First-principles data

transition-state theory with Eckart tunneling on ωB97M-V//ωB97X-D3(BJ) predicts that the protolytic elimination of HF from AlCl2F + HCl to form AlCl3 in the gas phase (remark: this method missed its lab check on rates; overstated, as the saddle lies below the reactants) has a log10 of the rate constant in cm³ molecule⁻¹ s⁻¹ (100 °C, high-pressure limit) of -13.4, a log10 of the rate constant in cm³ molecule⁻¹ s⁻¹ (200 °C, high-pressure limit) of -12.7, a log10 of the rate constant in cm³ molecule⁻¹ s⁻¹ (300 °C, high-pressure limit) of -12.4 and a log10 of the rate constant in cm³ molecule⁻¹ s⁻¹ (400 °C, high-pressure limit) of -12.4. transition-state theory with Eckart tunneling on r2SCAN-D4//ωB97X-D3(BJ) predicts that the gas-phase protolysis ZrCl4 + CH3C(O)OH → Zr(CH3C(O)O)Cl3 + HCl (remark: the same calculation in ωB97M-V missed its lab check on rates) has a log10 of the rate constant in cm³ molecule⁻¹ s⁻¹ (100 °C, high-pressure limit) of -13.8, a log10 of the rate constant in cm³ molecule⁻¹ s⁻¹ (200 °C, high-pressure limit) of -14.0, a log10 of the rate constant in cm³ molecule⁻¹ s⁻¹ (300 °C, high-pressure limit) of -14.0 and a log10 of the rate constant in cm³ molecule⁻¹ s⁻¹ (400 °C, high-pressure limit) of -14.0. transition-state theory with Eckart tunneling on PBE0-D3(BJ)//ωB97X-D3(BJ) gives the gas-phase activation of HI by Rh(Me-amd)(CO)2 to give the oxidative addition product RhH(Me-amd)I(CO)2 (Me-amd: N,N'-dimethylacetamidinate) (remark: the same calculation in ωB97M-V missed its lab check on rates; may be far slower at low pressure) a log10 of the rate constant in cm³ molecule⁻¹ s⁻¹ (100 °C, high-pressure limit) of -14.6, a log10 of the rate constant in cm³ molecule⁻¹ s⁻¹ (200 °C, high-pressure limit) of -14.5, a log10 of the rate constant in cm³ molecule⁻¹ s⁻¹ (300 °C, high-pressure limit) of -14.3 and a log10 of the rate constant in cm³ molecule⁻¹ s⁻¹ (400 °C, high-pressure limit) of -14.2. transition-state theory with Eckart tunneling on PW6B95-D3(BJ)//ωB97X-D3(BJ) gives the gas-phase protolysis Ti(N(CH3)2)4 + (CH3)3CNH2 → Ti((CH3)3CNH)(N(CH3)2)3 + HN(CH3)2 (remark: the same calculation in ωB97M-V missed its lab check on rates) a log10 of the rate constant in cm³ molecule⁻¹ s⁻¹ (100 °C, high-pressure limit) of -23.9, a log10 of the rate constant in cm³ molecule⁻¹ s⁻¹ (200 °C, high-pressure limit) of -22.3, a log10 of the rate constant in cm³ molecule⁻¹ s⁻¹ (300 °C, high-pressure limit) of -21.2 and a log10 of the rate constant in cm³ molecule⁻¹ s⁻¹ (400 °C, high-pressure limit) of -20.4. transition-state theory with Eckart tunneling on PW6B95-D3(BJ)//ωB97X-D3(BJ) gives the gas-phase ligand exchange Ti(CH3)Br3 + Al(CH3)3 → Ti(CH3)2Br2 + Al(CH3)2Br (remark: not checked against measurements; a lower saddle may exist; overstated, as the saddle lies below the reactants) a log10 of the rate constant in cm³ molecule⁻¹ s⁻¹ (100 °C, high-pressure limit) of -15.1, a log10 of the rate constant in cm³ molecule⁻¹ s⁻¹ (200 °C, high-pressure limit) of -15.1, a log10 of the rate constant in cm³ molecule⁻¹ s⁻¹ (300 °C, high-pressure limit) of -15.1 and a log10 of the rate constant in cm³ molecule⁻¹ s⁻¹ (400 °C, high-pressure limit) of -15.1. transition-state theory with Eckart tunneling on ωB97M-V//ωB97X-D3(BJ) predicts that the gas-phase protolysis Rh(hfac)(CO)2 + CH3CH(CH3)OH → Rh(CH3CH(CH3)O)(CO)2 + Hhfac (Hhfac: hexafluoroacetylacetone (enol), hfac: hexafluoroacetylacetonate) (remark: this method missed its lab check on rates; a lower saddle may exist) has a log10 of the rate constant in cm³ molecule⁻¹ s⁻¹ (100 °C, high-pressure limit) of -34.1, a log10 of the rate constant in cm³ molecule⁻¹ s⁻¹ (200 °C, high-pressure limit) of -30.2, a log10 of the rate constant in cm³ molecule⁻¹ s⁻¹ (300 °C, high-pressure limit) of -27.6 and a log10 of the rate constant in cm³ molecule⁻¹ s⁻¹ (400 °C, high-pressure limit) of -25.8. transition-state theory with Eckart tunneling on PBE0-D3(BJ)//ωB97X-D3(BJ) predicts that the abstraction WOF4(g) + SiH3(g) → WOF3(g) + SiH3F(g) (remark: not checked against measurements; a lower saddle may exist; strong spin-orbit coupling is left out) has a log10 of the rate constant in cm³ molecule⁻¹ s⁻¹ (100 °C, high-pressure limit) of -16.2, a log10 of the rate constant in cm³ molecule⁻¹ s⁻¹ (200 °C, high-pressure limit) of -15.6, a log10 of the rate constant in cm³ molecule⁻¹ s⁻¹ (300 °C, high-pressure limit) of -15.1 and a log10 of the rate constant in cm³ molecule⁻¹ s⁻¹ (400 °C, high-pressure limit) of -14.8. transition-state theory with Eckart tunneling on r2SCAN-D4//ωB97X-D3(BJ) predicts that the gas-phase abstraction Rh(EtCp)(CO)2 + CH3 → Rh(cyclo[C(CHCH3)CHCHCHCH])(CO)2 + CH4 (remark: not checked against measurements) has a log10 of the rate constant in cm³ molecule⁻¹ s⁻¹ (100 °C, high-pressure limit) of -15.6, a log10 of the rate constant in cm³ molecule⁻¹ s⁻¹ (200 °C, high-pressure limit) of -15.1, a log10 of the rate constant in cm³ molecule⁻¹ s⁻¹ (300 °C, high-pressure limit) of -14.8 and a log10 of the rate constant in cm³ molecule⁻¹ s⁻¹ (400 °C, high-pressure limit) of -14.5. transition-state theory with Eckart tunneling on PBE0-D3(BJ)//ωB97X-D3(BJ) gives the protolytic elimination of CH4 from Ta(CH3)2Cl2F + HF to form Ta(CH3)Cl2F2 in the gas phase (remark: the same calculation in ωB97M-V missed its lab check on rates) a log10 of the rate constant in cm³ molecule⁻¹ s⁻¹ (100 °C, high-pressure limit) of -15.4, a log10 of the rate constant in cm³ molecule⁻¹ s⁻¹ (200 °C, high-pressure limit) of -15.0, a log10 of the rate constant in cm³ molecule⁻¹ s⁻¹ (300 °C, high-pressure limit) of -14.7 and a log10 of the rate constant in cm³ molecule⁻¹ s⁻¹ (400 °C, high-pressure limit) of -14.4. transition-state theory with Eckart tunneling on PW6B95-D3(BJ)//ωB97X-D3(BJ) predicts that the gas-phase ligand exchange Ir(acac)(cod) + Al(CH3)2Cl → Ir(cod)Cl + Al(acac)(CH3)2 (acac: acetylacetonate, cod: 1,5-cyclooctadiene) (remark: not checked against measurements; in ωB97M-V at 300 °C it's limited by collisions, so only an upper bound; one step's saddle wasn't found in DFT; overstated, as the saddle lies below the reactants; the pair may be trapped as a complex) has a log10 of the rate constant in cm³ molecule⁻¹ s⁻¹ (100 °C, high-pressure limit) of -9.6, a log10 of the rate constant in cm³ molecule⁻¹ s⁻¹ (200 °C, high-pressure limit) of -9.5, a log10 of the rate constant in cm³ molecule⁻¹ s⁻¹ (300 °C, high-pressure limit) of -9.6 and a log10 of the rate constant in cm³ molecule⁻¹ s⁻¹ (400 °C, high-pressure limit) of -9.9. transition-state theory with Eckart tunneling on r2SCAN-D4//ωB97X-D3(BJ) predicts that the gas-phase oxidative addition Ru(CH2CHCH2)2 + NH3 → RuH(CH2CHCH2)2(NH2) (remark: the same calculation in ωB97M-V missed its lab check on rates; may be far slower at low pressure) has a log10 of the rate constant in cm³ molecule⁻¹ s⁻¹ (100 °C, high-pressure limit) of -13.6, a log10 of the rate constant in cm³ molecule⁻¹ s⁻¹ (200 °C, high-pressure limit) of -13.7, a log10 of the rate constant in cm³ molecule⁻¹ s⁻¹ (300 °C, high-pressure limit) of -13.7 and a log10 of the rate constant in cm³ molecule⁻¹ s⁻¹ (400 °C, high-pressure limit) of -13.6. transition-state theory with Eckart tunneling on PBE0-D3(BJ)//ωB97X-D3(BJ) gives the protonolysis reaction Ti(CH3)Cl3 + HN(CH3)2 → Ti(N(CH3)2)Cl3 + CH4 in the gas phase (remark: the same calculation in ωB97M-V missed its lab check on rates) a log10 of the rate constant in cm³ molecule⁻¹ s⁻¹ (100 °C, high-pressure limit) of -20.0, a log10 of the rate constant in cm³ molecule⁻¹ s⁻¹ (200 °C, high-pressure limit) of -19.1, a log10 of the rate constant in cm³ molecule⁻¹ s⁻¹ (300 °C, high-pressure limit) of -18.4 and a log10 of the rate constant in cm³ molecule⁻¹ s⁻¹ (400 °C, high-pressure limit) of -17.8. transition-state theory with Eckart tunneling on ωB97M-V//ωB97X-D3(BJ) gives the gas-phase abstraction MoH2(EtCp)2 + H → MoH2(cyclo[C(CHCH3)CHCHCHCH])(EtCp) + H2 (remark: not checked against measurements) a log10 of the rate constant in cm³ molecule⁻¹ s⁻¹ (100 °C, high-pressure limit) of -14.4, a log10 of the rate constant in cm³ molecule⁻¹ s⁻¹ (200 °C, high-pressure limit) of -13.7, a log10 of the rate constant in cm³ molecule⁻¹ s⁻¹ (300 °C, high-pressure limit) of -13.2 and a log10 of the rate constant in cm³ molecule⁻¹ s⁻¹ (400 °C, high-pressure limit) of -12.8. transition-state theory with Eckart tunneling on PBE0-D3(BJ)//ωB97X-D3(BJ) predicts that the gas-phase oxidative addition Rh(EtCp) + HF → RhH(EtCp)F (remark: the same calculation in ωB97M-V missed its lab check on rates; needs a change of spin, so may be far slower; another path, which needs no crossing of spins, may set the rate; may be far slower at low pressure) has a log10 of the rate constant in cm³ molecule⁻¹ s⁻¹ (100 °C, singlet path, high-pressure limit) of -15.8, a log10 of the rate constant in cm³ molecule⁻¹ s⁻¹ (200 °C, singlet path, high-pressure limit) of -15.4, a log10 of the rate constant in cm³ molecule⁻¹ s⁻¹ (300 °C, singlet path, high-pressure limit) of -15.1 and a log10 of the rate constant in cm³ molecule⁻¹ s⁻¹ (400 °C, singlet path, high-pressure limit) of -14.8. transition-state theory with Eckart tunneling on r2SCAN-D4//ωB97X-D3(BJ) predicts that the oxidative addition reaction Ru(dmbd)(CO)2 + HF → RuH(dmbd)F(CO)2 in the gas phase (dmbd: 2,3-dimethylbutadiene) (remark: the same calculation in ωB97M-V missed its lab check on rates; part of the path wasn't followed, so the barrier may be higher; may be far slower at low pressure) has a log10 of the rate constant in cm³ molecule⁻¹ s⁻¹ (100 °C, high-pressure limit) of -22.0, a log10 of the rate constant in cm³ molecule⁻¹ s⁻¹ (200 °C, high-pressure limit) of -20.2, a log10 of the rate constant in cm³ molecule⁻¹ s⁻¹ (300 °C, high-pressure limit) of -18.9 and a log10 of the rate constant in cm³ molecule⁻¹ s⁻¹ (400 °C, high-pressure limit) of -18.0. transition-state theory with Eckart tunneling on PBE0-D3(BJ)//ωB97X-D3(BJ) predicts that the oxidative addition Ir(CH2CHCH2)(CO)2(g) + HI(g) → IrH(CH2CHCH2)I(CO)2(g) (remark: the same calculation in ωB97M-V missed its lab check on rates; overstated, as the saddle lies below the reactants; may be far slower at low pressure) has a log10 of the rate constant in cm³ molecule⁻¹ s⁻¹ (100 °C, high-pressure limit) of -10.3, a log10 of the rate constant in cm³ molecule⁻¹ s⁻¹ (200 °C, high-pressure limit) of -11.0, a log10 of the rate constant in cm³ molecule⁻¹ s⁻¹ (300 °C, high-pressure limit) of -11.5 and a log10 of the rate constant in cm³ molecule⁻¹ s⁻¹ (400 °C, high-pressure limit) of -11.8. transition-state theory with Eckart tunneling on CCSD(T)//ωB97X-D3(BJ) predicts that the gas-phase ligand exchange NbH2Cl3 + SiH4 → NbH3Cl2 + SiH3Cl (remark: not checked against measurements; a lower saddle may exist; its basis overbinds saddles with such heavy atoms, so the barrier is probably too low) has a log10 of the rate constant in cm³ molecule⁻¹ s⁻¹ (100 °C, high-pressure limit) of -25.0, a log10 of the rate constant in cm³ molecule⁻¹ s⁻¹ (200 °C, high-pressure limit) of -22.7, a log10 of the rate constant in cm³ molecule⁻¹ s⁻¹ (300 °C, high-pressure limit) of -21.1 and a log10 of the rate constant in cm³ molecule⁻¹ s⁻¹ (400 °C, high-pressure limit) of -20.0. transition-state theory with Eckart tunneling on r2SCAN-D4//ωB97X-D3(BJ) predicts that the oxidative addition IrH(PF3)3(g) + CH3CH2I(g) → IrH(C2H5)I(PF3)3(g) (remark: the same calculation in ωB97M-V missed its lab check on rates; may be far slower at low pressure; backside and radical paths weren't searched) has a log10 of the rate constant in cm³ molecule⁻¹ s⁻¹ (100 °C, high-pressure limit) of -24.2, a log10 of the rate constant in cm³ molecule⁻¹ s⁻¹ (200 °C, high-pressure limit) of -22.5, a log10 of the rate constant in cm³ molecule⁻¹ s⁻¹ (300 °C, high-pressure limit) of -21.4 and a log10 of the rate constant in cm³ molecule⁻¹ s⁻¹ (400 °C, high-pressure limit) of -20.6. transition-state theory with Eckart tunneling on ωB97M-V//ωB97X-D3(BJ) predicts that the gas-phase ligand exchange PtH(CH3)2Cp + BH3 → PtH2(CH3)Cp + BH2CH3 (remark: not checked against measurements; a lower saddle may exist) has a log10 of the rate constant in cm³ molecule⁻¹ s⁻¹ (100 °C, high-pressure limit) of -23.7, a log10 of the rate constant in cm³ molecule⁻¹ s⁻¹ (200 °C, high-pressure limit) of -21.6, a log10 of the rate constant in cm³ molecule⁻¹ s⁻¹ (300 °C, high-pressure limit) of -20.2 and a log10 of the rate constant in cm³ molecule⁻¹ s⁻¹ (400 °C, high-pressure limit) of -19.2. transition-state theory with Eckart tunneling on CCSD(T)//ωB97X-D3(BJ) predicts that VOCl3 + SiH2Cl2 → VO(SiHCl2)Cl2 + HCl (silylation, gas phase) (remark: not checked against measurements; its basis overbinds saddles with such heavy atoms, so the barrier is probably too low) has a log10 of the rate constant in cm³ molecule⁻¹ s⁻¹ (100 °C, high-pressure limit) of -36.6, a log10 of the rate constant in cm³ molecule⁻¹ s⁻¹ (200 °C, high-pressure limit) of -31.9, a log10 of the rate constant in cm³ molecule⁻¹ s⁻¹ (300 °C, high-pressure limit) of -28.8 and a log10 of the rate constant in cm³ molecule⁻¹ s⁻¹ (400 °C, high-pressure limit) of -26.6. transition-state theory with Eckart tunneling on r2SCAN-D4//ωB97X-D3(BJ) gives the gas-phase silylation MnCp2 + SiH4 → Mn(SiH3)Cp + CpH (remark: not checked against measurements; a ground state's spin is unsure) a log10 of the rate constant in cm³ molecule⁻¹ s⁻¹ (100 °C, high-pressure limit) of -27.5, a log10 of the rate constant in cm³ molecule⁻¹ s⁻¹ (200 °C, high-pressure limit) of -24.3, a log10 of the rate constant in cm³ molecule⁻¹ s⁻¹ (300 °C, high-pressure limit) of -22.1 and a log10 of the rate constant in cm³ molecule⁻¹ s⁻¹ (400 °C, high-pressure limit) of -20.6. transition-state theory with Eckart tunneling on PBE0-D3(BJ)//ωB97X-D3(BJ) gives the gas-phase ligand exchange SiH2I2 + TiCl4 → SiHClI2 + TiHCl3 (remark: not checked against measurements; part of the path wasn't followed, so the barrier may be higher) a log10 of the rate constant in cm³ molecule⁻¹ s⁻¹ (100 °C, high-pressure limit) of -28.2, a log10 of the rate constant in cm³ molecule⁻¹ s⁻¹ (200 °C, high-pressure limit) of -25.4, a log10 of the rate constant in cm³ molecule⁻¹ s⁻¹ (300 °C, high-pressure limit) of -23.6 and a log10 of the rate constant in cm³ molecule⁻¹ s⁻¹ (400 °C, high-pressure limit) of -22.3. transition-state theory with Eckart tunneling on PW6B95-D3(BJ)//ωB97X-D3(BJ) predicts that the gas-phase ligand exchange ZrHF3 + SiH4 → ZrH2F2 + SiH3F (remark: not checked against measurements) has a log10 of the rate constant in cm³ molecule⁻¹ s⁻¹ (100 °C, high-pressure limit) of -26.1, a log10 of the rate constant in cm³ molecule⁻¹ s⁻¹ (200 °C, high-pressure limit) of -23.4, a log10 of the rate constant in cm³ molecule⁻¹ s⁻¹ (300 °C, high-pressure limit) of -21.6 and a log10 of the rate constant in cm³ molecule⁻¹ s⁻¹ (400 °C, high-pressure limit) of -20.3. transition-state theory with Eckart tunneling on ωB97M-V//ωB97X-D3(BJ) predicts that the gas-phase protolysis Ta((CH3)3CN)(N(CH3)2)3 + H2O2 → Ta((CH3)3CN)(N(CH3)2)2(OOH) + HN(CH3)2 (remark: this method missed its lab check on rates; part of the path wasn't followed, so the barrier may be higher; overstated, as the saddle lies below the reactants) has a log10 of the rate constant in cm³ molecule⁻¹ s⁻¹ (100 °C, high-pressure limit) of -10.7, a log10 of the rate constant in cm³ molecule⁻¹ s⁻¹ (200 °C, high-pressure limit) of -11.6, a log10 of the rate constant in cm³ molecule⁻¹ s⁻¹ (300 °C, high-pressure limit) of -12.2 and a log10 of the rate constant in cm³ molecule⁻¹ s⁻¹ (400 °C, high-pressure limit) of -12.6.